First-principles data

Within HSE06, the point defect Ru(Bi) in strontium bismuth oxide (SrBi₂O₆) (space group No. 162) (1 in 6) (remark: doubtful: it includes the strain energy of another functional's geometry) is found to have a substitution energy of -0.70 eV. magnesium cadmium zinc oxide (Mg₃Cd₄ZnO₈) (space group No. 25) was studied in LDA (remark: doubtful: it includes the strain energy of another functional's geometry), where its formation energy equals -1.94 eV/atom. The (100) facet of barium zinc oxysulfide (space group No. 29) (6.2 Å film) was studied in vdW-DF3-opt1 (remark: doubtful: it includes the strain energy of another functional's geometry), where its surface energy equals 0.47 J/m2. A neutral Ga interstitial in MgGa3 (space group Pm-3m) (32-atom cell, Ga-rich) was studied in vdW-DF-cx, where its formation energy equals 0.58 eV. Within MACE-MPA-0+D3(BJ) (machine-learned potential), As substituting for S in SbSI (space group C2/m) (1 in 12) is found to have a substitution energy of 1.41 eV. Within HSE12s, intermetallic TiAuAl (space group No. 194) is found to have a density of states within about 0.2 eV of the Fermi level of 0.520 states/eV per atom. Within HISS, Sc4CSe3 (space group Cmmm) is found to have a volume of 18.3 Å³/atom. Within PBEsol+DMFT, the (10-10) surface of Sc6FeSe2 (space group P-62m) (12.7 Å film) is found to have a largest lasting moment of a d shell in the paramagnet of 0.168 μB, a largest instantaneous moment of a d shell of 1.759 μB and a mass enhancement of the quasiparticles of 1.042. calcium lanthanum palladium arsenide (CaLaPd₂As₂) (space group No. 164) was studied in r2SCAN, where its lattice constant a equals 4.311 Å, its lattice constant c equals 8.159 Å, its density equals 6.848 g/cm³, its mean distance to the nearest neighbour equals 2.725 Å and its shortest distance between two atoms equals 2.491 Å. The (10-10) surface of Li3CeSb2 (space group P-3m1) (11.8 Å film) was studied in HSE06, where its electron affinity equals 3.57 eV. Within r2SCAN+D3(BJ), an ultrathin sheet of S1 Se1 Si1 (space group No. 14) (3 layers) is found to have a cleavage energy of 0.24 J/m2. Within PBEsol, Mn2Ge (space group I4/mmm) is found to have a volume of 12.7 Å³/atom. The (010) surface of SnSiGe2 (space group Imm2) (13.6 Å film, hydrogen-capped) was studied in LDA (remark: doubtful: it includes the strain energy of another functional's geometry), where its surface energy relative to the bulk and H2 molecules equals 0.336 J/m². Within TASK, a film with its surfaces parallel to the (110) planes of barium palladium sulfide (BaPdS₂) (about 11 Å thick, with Pb for the outermost Ba) is found to have an electron affinity of 3.87 eV. Within r2SCAN+SOC, the point defect Hᵢ⁰ in zirconium titanium tantalum silicide (ZrTiTa₂Si₈) (space group No. 38) (36-atom cell) is found to have a density of states within about 0.4 eV of the Fermi level of 0.393 states/eV per atom. Within HSE06, the point defect O(N) (site 3 of 4) in tantalum niobium nitride (Ta₄Nb₃N₇) (space group No. 187) (14.3% O) is found to have a calculated gap between filled and empty levels of 0.000 eV. The point defect Ta(Zr) in intermetallic Zr₂In₉ (space group No. 164) (1 in 6) was studied in PET-OMAD-S (machine-learned potential), where its substitution energy equals 2.13 eV. Within r2SCAN, the point defect Va(Ni)⁰ in lanthanum nickel silver silicide (LaNiAgSi₂) (space group No. 129) (30-atom cell, from the pure elements) is found to have a formation energy of 2.23 eV. Within PET-OMat-S (machine-learned potential), In2Ga2Se3S (space group Fmm2) (remark: doubtful: the cell and its end members may not have kept one structure) is found to have an energy of mixing from InGaSe2 and InGaS2 in the I4/mcm structure of 2.202 meV/atom. Within r2SCAN, intermetallic CrCo₈ (space group No. 139) (remark: doubtful: the cells may be in different spin or electronic states, so their differences needn't come from the stated change) is found to have a density of states within about 0.4 eV of the Fermi level of 0.888 states/eV per atom, a spin polarisation near the Fermi level of -17.23 % and a largest spin moment on one atom of 2.691 μB. The point defect Si(N) (site 4 of 5) in C1 N5 O2 Rb1 (space group No. 1) (1 in 20) was studied in PBEsol (remark: doubtful: it relaxed to a cell whose proportions differ from the given one's by over 8%), where its net spin moment of the cell equals 1 μB and its largest spin moment on one atom equals 0.349 μB. Within r2SCAN, the point defect Si(As) in As1 In3 S1 Se2 (space group No. 31) (1 in 4) is found to have a lattice constant a of 4.072 Å, a lattice constant b of 16.64 Å, a lattice constant c of 6.034 Å, a mean distance from the doped site to its 4 nearest neighbours of 2.557 Å and a change in volume per atom of -0.311 %. The point defect Clᵢ⁰ in manganese(IV) chloride (space group No. 13) (30-atom cell) was studied in r2SCAN+rVV10, where its largest shift of a host atom equals 0.595 Å. Within PBEsol, a neutral Bi vacancy in BiAs3 (space group R-3m) (32-atom cell, As-rich) is found to have a formation energy of 1.57 eV. The point defect Va(Nb)⁰ (site 1 of 3) in niobium carbide (Nb₅C₂) (space group No. 2) (28-atom cell) was studied in HSE06, where its density of states within about 0.4 eV of the Fermi level equals 0.501 states/eV per atom. A neutral Mg vacancy (site 2 of 2) in Mg4SnSiO8 (space group P3m1) (42-atom cell, from the pure elements) was studied in SCAN (remark: doubtful: it includes the strain energy of another functional's geometry), where its formation energy equals 10.79 eV. Cd5 S3 Se1 Te1 (space group No. 44) was studied in PBEsol, where its elastic Debye temperature equals 193.5 K. Within AM05, the (101) facet of intermetallic V₄MoPt₅ (space group No. 123) (10.6 Å film) (remark: doubtful: it includes the strain energy of another functional's geometry) is found to have a surface energy of 3.14 J/m2. Within HSE06, the (001) facet of P1 S4 Sr1 (space group No. 2) (14.9 Å film) is found to have a surface energy of 0.21 J/m2. The point defect Ni(Rh) in intermetallic Nb₂IrRh (space group No. 123) (25% Ni) was studied in HSE06, where its density of states within about 0.4 eV of the Fermi level equals 0.654 states/eV per atom. The (110) surface of ZrTa3Ga2 (space group Fmm2) (8.9 Å film) was studied in HISS, where its density of states within about 0.2 eV of the Fermi level equals 0.542 states/eV per atom. Within HSE06, the (100) surface of SrInAlTe4 (space group P4/nbm) (8.2 Å film) is found to have a calculated band gap of 2.28 eV.